Computed values

Task: estimate the AM05 result for cubic AlMn3 (Pm-3n, #223).
Answer: electronic density of states near the Fermi level (within about 0.2 eV) 1.431 states/eV per atom, spin polarization near the Fermi level 21.61 % and largest on-site spin moment 0.218 μ_B